Simulation summary

Within rev-vdW-DF2, Al(CH3)3(ads) on Al3Ta(110) with Al termination (remark: this method missed its lab check on binding energies; some starts fell apart, so it may be short-lived) is found to have a ΔG of adsorption at 200 °C and a pressure of 10 Pa, harmonic adsorbate model of 0.24 eV, a ΔG of adsorption at 300 °C and a pressure of 10 Pa, harmonic adsorbate model of 0.52 eV and a ΔG of adsorption at 400 °C and a pressure of 10 Pa, harmonic adsorbate model of 0.80 eV.
Within r2SCAN+rVV10//rev-vdW-DF2, cyclo[CH(SiH3)CHCHCHCH] adsorbed on the Si-terminated (011) surface of MnP-type RhSi (b < a < c) (remark: the same calculation in rev-vdW-DF2 missed its lab check on binding energies; a pose with a barely broken bond is lower; some starts fell apart, so it may be short-lived) is found to have a ΔG of adsorption at 200 °C and a pressure of 10 Pa, harmonic adsorbate model of -0.62 eV, a ΔG of adsorption at 300 °C and a pressure of 10 Pa, harmonic adsorbate model of -0.30 eV and a ΔG of adsorption at 400 °C and a pressure of 10 Pa, harmonic adsorbate model of 0.01 eV.